Within r2SCAN+rVV10, a shorted FeCAP made of (001)-oriented Pca21 ZrO2 and W(110) electrodes (8 cation planes thick, bcc W strained to fit the film, abrupt single-domain model, polarization counted from cubic fluorite, with 1/2 O removed and 1/2 F added for each outermost cation at its top interface, polarized away from the top interface, planes counted from the interface that the polarization points away from) (remark: not checked against measurements) is found to have a density of states at the Fermi level in cation plane 7 of 0.0081 per eV per cation and a density of states at the Fermi level in cation plane 8 of 0.20 per eV per cation.